Computed values

HfZrO4 [Pc], vacancy of O next to a vacancy of Zr, polar orthorhombic phase, Hf and Zr in alternate (001) planes, charge -1, spin 1/2, on the O site with 1 Hf and 2 Zr at a mean 2.11 Å, about C1 symmetry, nucleus: O with 2 Zr at 2.07 to 2.15 Å, 1 Hf at 2.19 Å and 1 O at 2.21 Å, 2.21 Å from the atom with the most spin
functional: HSE06
remark: this charge is never the stable one
principal component of A(¹⁷O) with the smallest absolute value: -9.22 MHz
oxygen-17 hyperfine interaction tensor eigenvalue with the middle absolute value: -9.41 MHz
largest-magnitude principal value of the ¹⁷O hyperfine tensor: -144 MHz
core contribution to the ¹⁷O Fermi contact term: 38.3 MHz

theta-Al2O3, aluminum–oxygen divacancy (V_Al–V_O), charge +2, spin 3/2, on the Al site with 4 O at a mean 1.77 Å and the O site with 3 Al at a mean 1.83 Å, about Cs symmetry, nucleus: O with 3 Al at 1.80 to 1.94 Å, 2.98 Å from the atom with the most spin, mean of 2 alike
functional: HSE06
remark: the ground state is unsure
principal component of A(¹⁷O) with the smallest absolute value: 13.1 MHz
oxygen-17 hyperfine interaction tensor eigenvalue with the middle absolute value: 13.6 MHz
largest-magnitude principal value of the ¹⁷O hyperfine tensor: -68.8 MHz
core contribution to the ¹⁷O Fermi contact term: 23.2 MHz

hexagonal GeO2, nitrogen incorporated on the oxygen sublattice (N_O), charge +1, spin 1, about C1 symmetry, nucleus: O with 2 Ge at 1.75 Å, 3.05 Å from the atom with the most spin
functional: HSE06
remark: a lower, rearranged state exists
principal component of A(¹⁷O) with the smallest absolute value: -2.56 MHz
oxygen-17 hyperfine interaction tensor eigenvalue with the middle absolute value: -2.66 MHz
largest-magnitude principal value of the ¹⁷O hyperfine tensor: -6.52 MHz
core contribution to the ¹⁷O Fermi contact term: 0.82 MHz

bixbyite In2O3 [Ia-3], S on O's site, charge +3, spin 1/2, about C1 symmetry, nucleus: O with 1 S at 1.59 Å and 2 In at 2.42 to 2.44 Å, 1.59 Å from the atom with the most spin
functional: HSE06
remark: this charge is never the stable one
principal component of A(¹⁷O) with the smallest absolute value: 19.4 MHz
oxygen-17 hyperfine interaction tensor eigenvalue with the middle absolute value: 20.1 MHz
largest-magnitude principal value of the ¹⁷O hyperfine tensor: -106 MHz
core contribution to the ¹⁷O Fermi contact term: 35.8 MHz

quartz (SiO2) [P3221, No. 154], oxygen divacancy (V_O–V_O), charge -1, spin 1/2, about C2 symmetry, nucleus: O with 2 Si at 1.61 to 1.67 Å, 3.61 Å from the atom with the most spin, mean of 2 alike
functional: HSE06
principal component of A(¹⁷O) with the smallest absolute value: -5.17 MHz
oxygen-17 hyperfine interaction tensor eigenvalue with the middle absolute value: -5.26 MHz
largest-magnitude principal value of the ¹⁷O hyperfine tensor: -7.93 MHz
core contribution to the ¹⁷O Fermi contact term: 0.36 MHz

monoclinic HfO2 [P21/c], interstitial Co, charge 0, spin 1/2, about C1 symmetry, nucleus: O with 1 Co at 2.16 Å and 4 Hf at 2.18 to 2.29 Å, 2.16 Å from the atom with the most spin
functional: HSE06
principal component of A(¹⁷O) with the smallest absolute value: -29.0 MHz
oxygen-17 hyperfine interaction tensor eigenvalue with the middle absolute value: -29.8 MHz
largest-magnitude principal value of the ¹⁷O hyperfine tensor: -48.9 MHz
core contribution to the ¹⁷O Fermi contact term: 4.09 MHz

monoclinic ZrO2 [P21/c], Ti on Zr's site, charge -2, spin 1, about C1 symmetry, nucleus: O with 2 Zr at 1.98 to 2.08 Å and 1 Ti at 2.15 Å, 2.15 Å from the atom with the most spin
functional: HSE06
principal component of A(¹⁷O) with the smallest absolute value: 0.39 MHz
oxygen-17 hyperfine interaction tensor eigenvalue with the middle absolute value: 1.35 MHz
largest-magnitude principal value of the ¹⁷O hyperfine tensor: 2.30 MHz
core contribution to the ¹⁷O Fermi contact term: -0.41 MHz

InGaZnO4 [P2/m, No. 10], fluorine incorporated on the oxygen sublattice complexed with fluorine at an interstitial site (F_O–F_i), Ga and Zn ordered in rows, charge +2, spin 1, on the O site with 2 Ga and 2 Zn at a mean 1.99 Å, about C1 symmetry, nucleus: O with 1 Ga at 1.94 Å and 2 Zn at 2.05 Å, with the most spin
functional: HSE06
remark: the defect's images may have set the spin's place
principal component of A(¹⁷O) with the smallest absolute value: 32.4 MHz
oxygen-17 hyperfine interaction tensor eigenvalue with the middle absolute value: 32.7 MHz
largest-magnitude principal value of the ¹⁷O hyperfine tensor: -145 MHz
core contribution to the ¹⁷O Fermi contact term: 50.9 MHz

monoclinic Ga2O3, carbon incorporated on the oxygen sublattice (C_O), charge +3, spin 1/2, on the O site with 3 Ga at a mean 1.91 Å, about C1 symmetry, nucleus: O with 1 C at 1.40 Å and 2 Ga at 1.95 to 2.04 Å, 1.4 Å from the atom with the most spin
functional: HSE06
remark: this charge is never the stable one
principal component of A(¹⁷O) with the smallest absolute value: -5.65 MHz
oxygen-17 hyperfine interaction tensor eigenvalue with the middle absolute value: -8.17 MHz
largest-magnitude principal value of the ¹⁷O hyperfine tensor: -58.3 MHz
core contribution to the ¹⁷O Fermi contact term: 12.0 MHz

ZnO, nitrogen at an interstitial site (N_i), charge +2, spin 1/2, about Cs symmetry, nucleus: O with 4 Zn at 1.93 to 1.98 Å, 4.17 Å from the atom with the most spin, mean of 2 alike
functional: HSE06
remark: this charge is never the stable one
principal component of A(¹⁷O) with the smallest absolute value: -1.66 MHz
oxygen-17 hyperfine interaction tensor eigenvalue with the middle absolute value: -1.72 MHz
largest-magnitude principal value of the ¹⁷O hyperfine tensor: -3.92 MHz
core contribution to the ¹⁷O Fermi contact term: 0.47 MHz